First-principles data

Compound  System  Method  Remark  BE(Zr 3d5/2) relative to E_vac of the surface prior to adsorption (single-line experimental calibration) [eV]
hydroxylated (-111) face of monoclinic-phase ZrO2 bearing 4.5 bridging OH groups per square nanometer  surface Zr atom (bonded to 6 O, and to O of the adsorbate; 1.6 Å below the adsorbate-free surface's top heavy atom) beside reacted MeSO3H (split into CH3O3S (on Zr) and H (on O)), surface coverage 0.75 nm⁻²  HSE06 ΔSCF on r2SCAN+rVV10 geometries  its lab check passed, but had no case like this; its calibration, in a metal, may not carry over; other products may be lower; less sure for a transition metal in a compound  185.88